DFT results

1. PdAuO₂ in C2/m: r²SCAN elastic constant (C46) -1.3 GPa
2. AgAu₄In in C2/m: r²SCAN elastic constant (C11) 159 GPa, elastic constant (C12) 117 GPa, elastic constant (C13) 105 GPa, elastic constant (C22) 155 GPa, elastic constant (C23) 117 GPa, elastic constant (C33) 161 GPa